* N dangling bond (backed by three Ga) with added OH near the interface of Al2O3 on GaN(0001), 1.3 Å from the Al2O3/N-face GaN(000-1) interface (interface 2), on the GaN side: HISS (remark: one site in one model; shallow levels aren't counted; a lower structure may be missing; its depth differs with its charge) lowest-energy charge state over the entire GaN bandgap 0.00 e
* amorphous indium zinc oxide with an atomic In:Zn ratio of 5:1, Zn atom (bonded to 5 O at 2.00 to 2.32 Å), defect-free, melt-quenched sample 7: r2SCAN with semicore states (remark: such values missed their lab check; a learned potential made the glass) QCC C_Q for Zn-67 25.7 MHz
* Al(CH3)Cl2 adsorbed on Al/Cu-terminated θ-CuAl2(101): detailed balance with unit sticking on r2SCAN+rVV10//rev-vdW-DF2 (remark: the same calculation in rev-vdW-DF2 missed its lab check on binding energies) log₁₀ of the desorption rate coefficient in s⁻¹ at 200 °C 0.2, log₁₀ of the desorption rate coefficient in s⁻¹ at 300 °C 3.1, log₁₀ of the desorption rate coefficient in s⁻¹ at 400 °C 5.1
* low-cristobalite SiO2(101) (single-silanol coverage: 4.9 nm⁻²), band of the rock of CH3 bonded to C (the highest in wavenumber of 3 such; 4 modes per cell) at the reacting site after the step O-H* + Mo(NtBu)2(NMe2)2 → O-Mo(NtBu)2(NMe2)* + HNMe2, 1.6 nm² surface cell: DFT-PBEsol (remark: such values missed their lab check in r2SCAN+rVV10; the product may have lower forms) harmonic vibrational frequency (intensity-weighted average) 998 1/cm